Computed values

r2SCAN+rVV10 run on Ta2B (101) on top of cubic GaN (110) finished: shortest distance across = 2.04 Å, interface dipole = -0.512 eV
r2SCAN+rVV10 run on TiN (100) on top of SrGa4O7 (100) finished: shortest distance across = 1.94 Å, interface dipole = -1.80 eV
r2SCAN+rVV10 run on W2B (211) on top of CuAlTe2 (110) finished: shortest distance across = 2.08 Å, interface dipole = 0.507 eV
r2SCAN+rVV10 run on LaMg2 (111) on top of LaFeO3 (110) finished: shortest distance across = 1.96 Å, interface dipole = -0.0781 eV
r2SCAN+rVV10 run on TiAl (001) on top of Lu2O3 (100) finished: shortest distance across = 1.96 Å, interface dipole = 0.410 eV
r2SCAN+rVV10 run on YSe (100) on top of TiSi2 (010) (Cmcm) finished: shortest distance across = 2.77 Å, contact potential = -2.31 eV
r2SCAN+rVV10 run on P6/mmm YSi2(10-10) on P42/nmc ZrO2(100), fit 3 finished: shortest distance across = 1.69 Å, interface dipole = 2.06 eV
r2SCAN+rVV10 run on Pt (110) on top of RuIn3 (101) finished: shortest distance across = 2.57 Å, interface dipole = 1.36 eV
r2SCAN+rVV10 run on SrS2 (112) on top of SiO2 (100) (P4_12_12) finished: shortest distance across = 2.13 Å
r2SCAN+rVV10 run on TiN (100) on top of GaGeTe (0001) finished: shortest distance across = 3.23 Å, interface dipole = -1.07 eV
r2SCAN+rVV10 run on Ti5Si4 (101) on top of AlF3 (01-12) finished: shortest distance across = 2.01 Å, interface dipole = -1.28 eV
r2SCAN+rVV10 run on Cu (100) on top of MgTe2 (100) finished: shortest distance across = 2.52 Å, interface dipole = 0.00777 eV